First-principles data

CrNiIr2 in P4/mmm
functional: r²SCAN + SOC
magnetic anisotropy constant K: -0.15 MJ/m³
anisotropy energy E_ani: -0.050 meV per magnetic atom

FeCr3Zr2 in #12
functional: r²SCAN + SOC
magnetic anisotropy constant K: 0.40 MJ/m³
anisotropy energy E_ani: 0.061 meV per magnetic atom